Computed values

| compound | symmetry | functional | remark | result |
|---|---|---|---|---|
| SnGa₂MgO₆ | R3 | DFT-r2SCAN | - | modulus of rigidity (G) 90.1 GPa; Young's modulus 234 GPa; Poisson's ratio ν 0.30; mass density 6.04 g/cm3; inverse volume compressibility 192 GPa; elastic anisotropy index Aᵁ 0.30 |
| Pd₆Fe₂Ti | Fmmm | DFT-r2SCAN | - | Fermi-level DOS projected onto Ti 3d orbitals (per eV per Ti atom) 0.78; Fermi-level DOS projected onto Fe 3d orbitals (per eV per Fe atom) 0.62; Fermi-level DOS projected onto Pd 4d orbitals (per eV per Pd atom) 0.20 |
| Mo₂Ba₄Na₂O₁₁ | Amm2 | DFT-r2SCAN | - | average Bader volume per Na atom 8.2 Å^3; average Bader volume per Ba atom 23.7 Å^3; average Bader volume per Mo atom 9.1 Å^3; average Bader volume per O atom 15.1 Å^3 |
| Pd₅Sr₄P₅ | Cmcm | DFT-r2SCAN | metallic, and in good metals electrons carry most of the heat | electronic thermal conductivity at 300 K from the Wiedemann–Franz law (PBEsol) 18 W/m·K; B/G 2.12; P-wave velocity V_P 4.94 km s⁻¹; transverse elastic wave velocity v_t 2.66 km s⁻¹; average acoustic velocity 2.97 km s⁻¹; Θ_D 324 K; theoretical minimum κ_L 0.77 W/m·K |